[r²SCAN-D4//ωB97X-D3(BJ)] ion-pair production in the gas phase (e + RuO2(OH) → RuO2⁺ + OH⁻ + e) (remark: not checked against measurements): thermodynamic energy threshold E_thr at 0 K = 11.71 eV
[B2GP-PLYP-D3(BJ)//ωB97X-D3(BJ)] gas-phase dissociative electron attachment e⁻ + SiCl3(NHtBu) → SiCl2(NHtBu)⁻ + Cl (remark: not checked against measurements): thermodynamic energy threshold E_thr at 0 K = 2.54 eV